Simulation summary

With optB88-vdW//r2SCAN+rVV10, we obtain for the reaction HfCl4 → HfCl3* + Cl* at a full inhibitor layer of hexanethiol (bound by HexSH → C6H13S* + ½ H2; 6.1 per nm²) on clean W(110) surface (1.48 nm² cell) (remark: not checked against measurements; a higher saddle may lie on the way; the inhibitors move aside, over an unknown barrier; the top may be a constrained point on the way into the layer) a transition-state energy relative to the separated reactants of 1.76 eV and a transition-state energy difference between the inhibited and uninhibited surfaces (inhibited − uninhibited, each at its best site) of 4.20 eV.
With rev-vdW-DF2//r2SCAN+rVV10, we obtain for the reaction Hf(NMe2)4 → Hf(NMe2)3* + NMe2* (Hf(NMe2)4 = tetrakis(dimethylamido)hafnium) at a full inhibitor layer of butanal (bound by butanal → C4H7O* + ½ H2; 5.9 per nm²), less one molecule per cell, on bare Mo(110) (1.54 nm² cell) (remark: not checked against measurements; from a constrained structure, not a true saddle) a transition-state energy relative to the separated reactants of 4.54 eV, an ETS − EIS, with the adsorbed state as initial state (IS) of 5.17 eV and a transition-state energy difference between the inhibited and uninhibited surfaces (inhibited − uninhibited, each at its best site) of 7.28 eV.